Simulation summary

BEEF-vdW predicts that AsPTe$_{3}$ in C2/m, No. 12 has a ΔH$_{f}$ of 0.1 eV atom⁻¹.